monoclinic Ti$_3$Fe$_5$As$_4$ (No. 6) by r²SCAN → heat of formation -0.50 eV/atom
ScZr2Cu3Al3 (Amm2) by r²SCAN → heat of formation -0.48 eV/atom
monoclinic RbPbMnBr$_5$ (No. 15) by r2SCAN+U+rVV10 → heat of formation -1.32 eV/atom
tetragonal Ta$_2$VRh$_9$ (No. 123) by r²SCAN → heat of formation -0.57 eV/atom